{"compound": "α-cristobalite SiO2(101) with 4.9 single silanols per nm²", "system": "band of the O-H stretch of hydrogen-bonded OH bonded to Si (one mode per cell) at the reacting site before the step O-MoCl3(OH)* + H2O → O-MoCl2(OH)2* + HCl (earlier: MoCl5 binds at O-H and loses Cl as HCl, then H2O replaces the grafted group's Cl with OH, releasing HCl), 1.6 nm² cell", "method": "rev-vdW-DF2", "remark": "such values missed their lab check in r2SCAN+rVV10", "band position (harmonic approximation) [cm-1]": 3491}